Simulation summary

trigonal Pd$_{2}$NiSb$_{6}$(10$\bar{1}$0) surface (space group P$\bar{3}$1m), 11.4 Å thick film | PBEsol+DMFT | largest lasting moment of a d shell in the paramagnet: 0.040 μB | largest instantaneous moment of a d shell: 0.982 μB | mass enhancement of the quasiparticles: 1.031